Computed values

Task: estimate the dielectric-dependent PBE0 result for an a-Al$_2$Be$_2$O$_5$/4H-SiC stack (remark: a learned potential made the glass).
Answer: calculated insulator band gap 7.668 eV

Task: estimate the dielectric-dependent PBE0 result for amorphous Sm0.7Ba0.3O1.35 on GaN (remark: a learned potential made the glass; 4f levels left out).
Answer: calculated insulator band gap 4.608 eV

Q: What does dielectric-dependent PBE0 give for an a-Ti$_{0.8}$Ga$_{0.2}$O$_{1.63}$N$_{0.18}$/GaN stack (remark: a learned potential made the glass)?
A: The calculated insulator band gap is 4.301 eV.

Task: estimate the dielectric-dependent PBE0 result for an a-Si$_{0.8}$Sr$_{0.2}$O$_{1.8}$/3C-SiC stack (remark: a learned potential made the glass; this method failed its lab check).
Answer: calculated insulator band gap 8.194 eV

Q: What does dielectric-dependent PBE0 give for amorphous Ge0.5Ta0.5O1.37N0.59 on 4H-SiC (remark: a learned potential made the glass)?
A: The calculated insulator band gap is 4.557 eV.

Q: What does dielectric-dependent PBE0 give for an a-Ba$_{0.9}$Ta$_{0.1}$O$_{1.15}$/monolayer MoTe$_2$ stack (remark: a learned potential made the glass; this method failed its lab check)?
A: The calculated insulator band gap is 4.136 eV.

Task: estimate the dielectric-dependent PBE0 result for amorphous Be0.6P0.4O1.6 on SiGe3 (remark: a learned potential made the glass; this method failed its lab check).
Answer: calculated insulator band gap 9.491 eV

Q: What does dielectric-dependent PBE0 give for an a-LaO$_{1.29}$N$_{0.14}$/AlGaAs$_2$ stack (remark: a learned potential made the glass; this method failed its lab check)?
A: The calculated insulator band gap is 3.918 eV.